CuTa (space group C2/m, #12) by MACE-MPA-0 (machine-learned potential) (remark: without LO-TO splitting) -> ω_max(Γ) 236 cm-1